First-principles data

amorphous SiO2 surface with an OH density of 4.1 nm⁻², reaction O-H* + MoO2Br2 → O-MoO2Br* + HBr, 1.45 nm² supercell; optB88-vdW//r²SCAN+rVV10 (remark: r2SCAN+rVV10 missed its lab check on barriers; one patch of a glass that a learned potential made; the slab has a lower form); activation barrier relative to the adsorbed state: 1.07 eV; saddle-point energy relative to the isolated reactants: 0.01 eV
Si(100)-(2×1) passivated with one Cl per dimer atom (two per dimer), etch step (*Si)2GeCl2 + HCl(g) → (*Si)GeCl3 + *SiH (HCl breaking the Ge-Si back bond; once the site has reacted with 1 Cl2; Ge in place of the reacting Si atom), 1.18 nm² surface cell; HSE06-D3(BJ)//r²SCAN+rVV10 with a CCSD(T) cluster correction (remark: r2SCAN+rVV10 missed its lab check on barriers; a lower path may exist; includes the strain of a crowded layer); E_a from the adsorbed state: 2.02 eV; ΔE_TS (relative to the separated reactants): 1.79 eV; reverse reaction barrier: 2.45 eV
amorphous HfO2 with 6.7×10¹⁴ F atoms/cm², etch step *HfF5 + *O + HF(g) + HF(g) → *HfF5-F + *O-H + HF(g) (HF splitting its H-F bond over HfF5 and O, with a second HF as the proton's relay), at a site where one Hf atom starts bonded to F at 1.89, F at 2.06, F at 2.09, F at 2.15, F at 2.16, O at 1.96 Å, 1.19 nm² cell; rev-vdW-DF2//r²SCAN+rVV10 (remark: not checked against measurements; one patch of a glass that a learned potential made; one site of one small amorphous model; the barrier may be largely the molecule's release from another site; the surface is metastable, as it has a lower form); E_a from the adsorbed state: 0.53 eV; ΔE_TS (relative to the separated reactants): -0.75 eV; E_a,rev (from an intermediate): 0.57 eV
otherwise H-covered 4H-SiC(000-1), reaction C2H2(g) → C2H2* (addition to dangling bonds; one C atom bonds to each site) at two neighbouring top atoms (bare C and bare C), 0.98 nm² cell; HSE06-D3(BJ)//r²SCAN+rVV10 (remark: r2SCAN+rVV10 missed its lab check on barriers; a spin crossing wasn't calculated; its electronic state is in doubt); E_a from the adsorbed state: 0.15 eV; energy of the transition state above the separated reactants: -0.13 eV; E_a,rev: 4.62 eV
bare TiN(100), reaction Mo(MeCp)(CO)2(NO) → Mo(MeCp)(CO)2* + NO* (Mo(MeCp)(CO)2(NO) = dicarbonyl(methylcyclopentadienyl)(nitrosyl)molybdenum), 1.16 nm² cell; RPBE//r²SCAN+rVV10 (remark: r2SCAN+rVV10 missed its lab check on barriers; a structure isn't fully relaxed); activation barrier relative to the adsorbed state: 1.57 eV; saddle-point energy relative to the isolated reactants: 1.17 eV
Si0.5Ge0.5(100)-2×1 surface with one hydrogen atom bonded to each end of every dimer, reaction Ge-H* + Ru(tmm)(CO)3 → Ge-Ru(CO)3(tmm·H)* (Ru(tmm)(CO)3 = tricarbonyl(trimethylenemethane)ruthenium), 1.22 nm² supercell; rev-vdW-DF2//r²SCAN+rVV10 (remark: r2SCAN+rVV10 missed its lab check on barriers; from a constrained structure, not a true saddle; one random arrangement of the alloy); activation barrier relative to the adsorbed state: 1.26 eV; saddle-point energy relative to the isolated reactants: 0.87 eV
bixbyite-structure In2O3(111) fluorinated to 3.4 F per nm², ligand transfer F* + SiHCl(CH3)2 → H* + SiFCl(CH3)2, which hands H to a top In atom (originally bonded to 3 O and 3 F), 1.78 nm² surface cell; ωB97M-V//r²SCAN+rVV10 (remark: r2SCAN+rVV10 missed its lab check on barriers); E_a from the adsorbed state: 0.99 eV; ΔE_TS (relative to the separated reactants): 0.45 eV; reverse reaction barrier with the products still adsorbed: 0.94 eV; highest overall barrier between any state and a later state, with the desorption step counted: 0.99 eV
bare Cu(111), reaction SiH3(NSi2H6) → SiH3* + NSi2H6*, 0.88 nm² cell; r²SCAN+rVV10 (remark: this method missed its lab check on barriers); activation barrier relative to the adsorbed state: 0.82 eV; saddle-point energy relative to the isolated reactants: -0.50 eV
otherwise clean (10-10)-oriented Al0.25Ga0.75N surface, reaction NH3(g) + CH3* → NH2* + CH4(g) (exchange with a surface group; the molecule's H atom bonds to the surface group's C atom, and the rest of the molecule stays on the surface) at a surface Ga atom, adjacent N-H group, surface supercell of 1.29 nm²; HSE06-D3(BJ)//r²SCAN+rVV10 (remark: not checked against measurements; a higher saddle may lie on the way; one random arrangement of the alloy; the barrier may be largely the molecule's release from another site; the saddle covers only a later part of the step); E_a from the adsorbed state: 1.56 eV; energy of the transition state above the separated reactants: -0.12 eV; reverse activation barrier measured from the adsorbed final state: 0.57 eV
pristine Mo(110), reaction Al(iBu)3 → Al(iBu)2* + iBu* (Al(iBu)3 = triisobutylaluminium), 1.54 nm² supercell; rev-vdW-DF2//r²SCAN+rVV10 (remark: r2SCAN+rVV10 missed its lab check on barriers); activation barrier relative to the adsorbed state: 0.05 eV; saddle-point energy relative to the isolated reactants: -2.54 eV
clean rutile TiO2(110) surface, ligand transfer O* + SO2Cl2 → O-SO2Cl* + Cl*, which hands Cl to a top Ti atom (originally bonded to 5 O), 1.15 nm² surface cell; ωB97M-V//r²SCAN+rVV10 (remark: not checked against measurements; a higher saddle may lie on the way; sensitive to the slab's thickness; the barrier may be largely the molecule's release from another site); E_a from the adsorbed state: 2.16 eV; ΔE_TS (relative to the separated reactants): 1.06 eV; reverse reaction barrier: 3.59 eV; E_a,overall (largest rise from any state to a later one): 2.16 eV
bare Co(0001), reaction [C5H7O2]* + MoO2Cl2 → Cl* + [C5H7O2]MoO2Cl* at a full inhibitor layer of acetylacetone (enol) (bound by Hacac → C5H7O2* + ½ H2; 2.7 per nm²), 1.47 nm² cell; r²SCAN+rVV10 (remark: not checked against measurements; a structure isn't fully relaxed; from a constrained structure, not a true saddle; the adsorbed precursor is ionized, so this holds only at about one per cell); activation barrier relative to the adsorbed state: 0.71 eV
bare NiSi(010), in the setting Pnma, whose b is the shortest axis, etch step SF6(g) → 2 F (each on 1 Si) + SF4 (on 1 Ni), where the SF4 is held only through its F, with no bond from its S to the surface (SF6 breaking its S-F bond), 1.13 nm² cell; r²SCAN+rVV10 (remark: not checked against measurements; a structure isn't fully relaxed; the surface is metastable, as it has a lower form); E_a from the adsorbed state: 0.39 eV; ΔE_TS (relative to the separated reactants): 0.13 eV; reverse reaction barrier: 5.24 eV; E_a,overall (largest rise from any state to a later one): 0.39 eV
Cl-covered Ge(110), reaction GeH4(g) + Cl* → H* + GeH3Cl(g) (exchange with a surface group; the two bonds swap partners) at a surface Ge atom, 1.36 nm² cell; r²SCAN+rVV10 (remark: not checked against measurements; includes the strain of a crowded layer); E_a from the adsorbed state: 1.91 eV; energy of the transition state above the separated reactants: 1.70 eV; reverse activation barrier measured from the adsorbed final state: 0.88 eV
H-covered (000-1) surface of AlN, reaction Ga(CH3)3(g) + H* → Ga(CH3)2* + CH4(g) (exchange with a surface group; the molecule's C atom bonds to the surface group's H atom, and the rest of the molecule stays on the surface) at a surface N atom, θ_H = 0.75 ML, cell area 1.00 nm²; r²SCAN+rVV10 (remark: not checked against measurements); E_a from the adsorbed state: 1.43 eV; energy of the transition state above the separated reactants: -0.29 eV; reverse activation barrier measured from the adsorbed final state: 0.64 eV
amorphous Si3N4, surface groups: 4.3 NH2/nm² + 4.3 NH/nm², reaction NH2* + EtSH → SEt* + NH3 (EtSH = ethanethiol), 1.16 nm² supercell; optB88-vdW//r²SCAN+rVV10 (remark: r2SCAN+rVV10 missed its lab check on barriers; its edge-sharing tetrahedra may be unusually reactive; one patch of a glass that a learned potential made; the slab has a lower form); activation barrier relative to the adsorbed state: 1.07 eV; saddle-point energy relative to the isolated reactants: 0.33 eV
H-covered (000-1) surface of GaN, reaction Ga(CH3)3(g) + H* → Ga(CH3)2* + CH4(g) (exchange with a surface group; the molecule's C atom bonds to the surface group's H atom, and the rest of the molecule stays on the surface) at a surface N atom, θ_H = 0.75 ML, cell area 1.05 nm²; HSE06-D3(BJ)//r²SCAN+rVV10 (remark: not checked against measurements); E_a from the adsorbed state: 1.54 eV; energy of the transition state above the separated reactants: -0.40 eV; reverse activation barrier measured from the adsorbed final state: 0.89 eV
amorphous SiOCN with 11% H (modelled as Si40O40N18C10H14), reaction Si-N + NH3 → Si-NH2 + H-N of one molecule with one Si-N bond, at the bond with the lowest transition state found; rev-vdW-DF2 on r²SCAN+rVV10 geometries (remark: barely checked against measurements; the glass is a bond-switching model; probably about 0.2 eV too low, to judge by coupled cluster on molecules; includes the molecule's move from another atom, where it may react more easily); activation energy relative to the molecule's lowest-energy state next to the bond: 0.76 eV
bare W(110) surface, reaction BH3 → BH2* + H* (dissociative adsorption), 1.13 nm² surface cell; RPBE//r²SCAN+rVV10 (remark: r2SCAN+rVV10 missed its lab check on barriers); E_a from the adsorbed state: 0.32 eV; energy of the transition state above the separated reactants: -2.29 eV; E_a,rev: 0.35 eV
(111) surface of aluminum carrying 0.9 Cl per nm² on the terrace, etch step *AlCl + *Cl → AlCl2(g) (the Al is an adatom, and takes Cl from the terrace), 1.10 nm² surface cell; r²SCAN+rVV10 (remark: not checked against measurements; the saddle may be that of another motion); reaction barrier: 0.04 eV; reverse reaction barrier with the products still adsorbed: 0.39 eV
bare α-Al2O3(0001), etch step *AlF + HF(g) → *AlF-F + H (on 1 O) (HF splitting its H-F bond; once the site has reacted with 1 HF), 1.37 nm² cell; RPBE//r²SCAN+rVV10 (remark: not checked against measurements; a barrierless path may exist); E_a from the adsorbed state: 0.68 eV; ΔE_TS (relative to the separated reactants): 0.30 eV; reverse reaction barrier: 0.25 eV
amorphous Ta2O5 surface with an OH density of 4.7 nm⁻², reaction O-H* + MoF6 → O-MoF5* + HF, 1.27 nm² supercell; r²SCAN+rVV10 (remark: this method missed its lab check on barriers; a lower path may exist; a proton moves first, over the path's highest saddle; includes a surface proton's move; one patch of a glass that a learned potential made; other bonds change too; the slab has a lower form); activation barrier relative to the adsorbed state: 0.10 eV
disordered RuO2 on Ru(0001) with an OH density of 3.8 nm⁻² (ruthenium native-oxide model), reaction H2 → H* + H*, 1.57 nm² supercell; RPBE//r²SCAN+rVV10 (remark: r2SCAN+rVV10 missed its lab check on barriers; its electronic state is in doubt; one patch of a glass that a learned potential made); activation barrier relative to the adsorbed state: 0.09 eV; saddle-point energy relative to the isolated reactants: 0.28 eV